First-principles data

Compound	Case	Theory	Remark	Thermochemical onset at 0 K [eV]
the gas-phase dissociative ionization e⁻ + GeH(OH)3 → GeH(OH)2⁺ + OH + 2 e⁻	-	r2SCAN-D4//ωB97X-D3(BJ)	not checked against measurements	11.87
gas-phase dissociative ionization e⁻ + AsH2(NMe2) → AsH2 + NMe2⁺ + 2 e⁻	-	ωB97M-V//ωB97X-D3(BJ)	not checked against measurements; a ground state's spin is unsure; the ion is taken intact, though it has a lower isomer	11.07
the gas-phase dissociative electron attachment e⁻ + BH(PH3) → BH⁻ + PH3	-	ωB97M-V//ωB97X-D3(BJ)	not checked against measurements	0.59
neutral loss of PH3 on electron ionization of gaseous W(CO)3(PH3) (products: W(CO)3⁺ + PH3 + 2 e⁻)	-	r2SCAN-D4//ωB97X-D3(BJ)	not checked against measurements	9.80
the gas-phase ion-pair formation e⁻ + CN → N⁺ + C⁻ + e⁻	parent molecule: cyano radical	PBE0-D3(BJ)//ωB97X-D3(BJ)	not checked against measurements	20.89
gas-phase dissociative ionization e⁻ + SnCl2(NHMe2) → SnCl2⁺ + HNMe2 + 2 e⁻	-	ωB97M-V//ωB97X-D3(BJ)	not checked against measurements	11.10
gas-phase dissociative ionization e⁻ + SbH2Ph → SbH2 + Ph⁺ + 2 e⁻	-	ωB97M-V//ωB97X-D3(BJ)	not checked against measurements	10.88
gas-phase negative ion formation via e⁻ + NbOF → NbO⁻ + F	-	CCSD(T)//ωB97X-D3(BJ)	not checked against measurements; some of this molecule's thresholds have a large triples correction	4.51
the gas-phase dissociative electron attachment e⁻ + PdMe2 → PdMe⁻ + CH3	-	CCSD(T)//ωB97X-D3(BJ)	not checked against measurements	1.01
the gas-phase dissociative ionization e⁻ + SiCl3(NH3) → SiCl2(NH3) + Cl⁺ + 2 e⁻	-	PBE0-D3(BJ)//ωB97X-D3(BJ)	not checked against measurements	15.38
the gas-phase dissociative electron attachment e⁻ + Ti(NH2)3 → Ti(NH2)2⁻ + NH2	-	ωB97M-V//ωB97X-D3(BJ)	not checked against measurements	3.65
gas-phase dissociative electron attachment e⁻ + MeNHNH2 → CH3NHNH + H⁻	parent molecule: methylhydrazine	ωB97M-V//ωB97X-D3(BJ)	not checked against measurements	2.62
gas-phase dissociative electron attachment e⁻ + CrO2Me2 → Cr(O)Me2 + O⁻	-	PBE0-D3(BJ)//ωB97X-D3(BJ)	not checked against measurements; the double hybrid and the other functionals disagree	3.30
gas-phase dissociative electron attachment e⁻ + Ru(allyl)(CO)3 → Ru(allyl)(CO)2⁻ + CO	-	B2GP-PLYP-D3(BJ)//ωB97X-D3(BJ)	not checked against measurements	-0.88
electron-impact production of Br⁺ from gaseous CrBr with neutral Cr and 2 free electrons in the final state	-	PBE0-D3(BJ)//ωB97X-D3(BJ)	not checked against measurements; includes a large, rough spin-orbit shift	14.96
gas-phase dissociative ionization e⁻ + MoCpH(CO) → MoCpH + CO⁺ + 2 e⁻	-	ωB97M-V//ωB97X-D3(BJ)	not checked against measurements; a ground state's spin is unsure	15.89
the gas-phase dissociative electron attachment e⁻ + GeMe3(OSiH3) → GeMe2(OSiH3)⁻ + CH3	-	r2SCAN-D4//ωB97X-D3(BJ)	not checked against measurements	1.41
the gas-phase ion-pair formation e⁻ + GaMe(AsH3) → Ga(AsH3)⁺ + CH3⁻ + e⁻	-	CCSD(T)//ωB97X-D3(BJ)	not checked against measurements	7.96
gas-phase dissociative electron attachment e⁻ + InCl3(NMe3) → InCl3⁻ + NMe3	-	B2GP-PLYP-D3(BJ)//ωB97X-D3(BJ)	not checked against measurements	-0.76
electron-impact fragmentation of Mo(CO)3(PH3) gas into the anion Mo(CO)3⁻ and the cation PH3⁺	-	B2GP-PLYP-D3(BJ)//ωB97X-D3(BJ)	not checked against measurements	9.78
gas-phase ion-pair formation e⁻ + AsH2(NEt2) → AsH2⁻ + NEt2⁺ (rearranged) + e⁻	-	CCSD(T)//ωB97X-D3(BJ)	not checked against measurements	6.14
reaction ZrF2Cl2(g) + e⁻ → ZrFCl2(g) + F⁻(g)	-	r2SCAN-D4//ωB97X-D3(BJ)	not checked against measurements	3.30
gas-phase dissociative electron attachment e⁻ + HfCpBr2 → HfBr2⁻ + Cp	-	r2SCAN-D4//ωB97X-D3(BJ)	not checked against measurements	3.42
gas-phase dissociative electron attachment e⁻ + THF → C4H7O (SMILES [CH]1CCCO1) + H⁻	parent molecule: tetrahydrofuran	B2GP-PLYP-D3(BJ)//ωB97X-D3(BJ)	not checked against measurements	3.34